| Compound | System | Theory | Remark | Segregation energy from the film's middle (negative if favorable) [eV per Mg] |
|---|---|---|---|---|
| isolated slab with 6 metal-atom layers built from bulk ferroelectric Pca21 HfO2 in the (001) orientation | polar axis c, 1×2 cell, with 2 × (OH⁻ added on the positive face and H⁺ added on the negative face), doped with 1 Mg for Hf and 1 O vacancy per 52 Å² cell, dopants in the outermost cation layer at the polarization's negative face | r²SCAN on r²SCAN+rVV10 geometries | the same calculation in r2SCAN+rVV10 missed its lab check; the doped film is only metastable with the dopants in the middle | -0.996 |